Simulation summary

RhIr8Pt [P4/m]
functional: DFT-r2SCAN
TDDFT reflectance at 58.4 nm: 29.9 %
TDDFT reflectance at 30.4 nm: 2.91 %
inverse absorption coefficient α⁻¹ at 58.4 nm from time-dependent density functional theory: 3.5 nm
inverse absorption coefficient α⁻¹ at 30.4 nm from time-dependent density functional theory: 14.2 nm